DFT (PBE) gives a (0001)-oriented GaRu3 surface (#194) (4.4 Å film) a total magnetic moment per atom of 0.00 Bohr magnetons per atom.
DFT (PBE) gives a neutral Sc monovacancy in AlIn2O6Sc (#187) (40-atom cell) a total spin moment ms of the cell of 3 Bohr magnetons and a largest single-site spin moment (m_max) of 0.547 Bohr magnetons.
As measured, O2Si (amorphous) has an electron affinity of 0.9 eV (300 K, approximate). DFT (PBE) gives a (100)-oriented α-cristobalite O2Si surface (#92) (10.2 Å film) an electron affinity of 4.94 eV.
DFT (PBE) predicts that the (100) surface of MoP2 (C2/m) (14.9 Å film) has an average DOS within approximately ±0.2 eV of the Fermi level of 0.354 states/eV per atom.
DFT (PBEsol) predicts that a W substitutional on Ta in AlO4Ta (#65) (1 in 4) (remark: doubtful) has a largest single-site spin moment (m_max) of 0.528 Bohr magnetons.
EAM (force field) predicts that L10 PdPt (#123) has a volume of 14.7 Å³ per atom.
DFT (PBE) gives SSe3Sr4 (#221) a longitudinal acoustic velocity (polycrystalline average) of 4.371 km/s, an isotropic aggregate VS of 2.590 km/s and a Debye temperature from elastic constants of 273.5 K.
DFT (PBEsol) predicts that PdSeTe (#156) has a mass density of 8.094 g/cm^3, a ⟨dNN⟩ of 2.598 Å, an average bond length from Te to its 3 closest atoms of 2.652 Å and an average bond length from Se to its 3 closest atoms of 2.572 Å.